Computed values

bare Mo(110) versus amorphous SiO2 with 4.1 OH per nm², initial uptake of isopropoxodimethylaluminium with no inhibitor, precursor at 10 Pa / transition-state theory on optB88-vdW//r2SCAN+rVV10 (no better than guessing on published processes) (remark: r2SCAN+rVV10 missed its lab check on sticking probabilities; first steps on ideal surfaces, not a film's selectivity; one patch of a glass that a learned potential made; the reference surface relaxed to a lower form; the slab has a lower form; this approach missed its lab check on selectivity; uptake on Mo(110) may be too high; uptake on SiO2 may be too high) / base-10 logarithm of the uptake rate on Mo(110) relative to SiO2 at 150 °C 0.0 / base-10 logarithm of the uptake rate on Mo(110) relative to SiO2 at 250 °C 0.0 / base-10 logarithm of the uptake rate on Mo(110) relative to SiO2 at 350 °C 0.0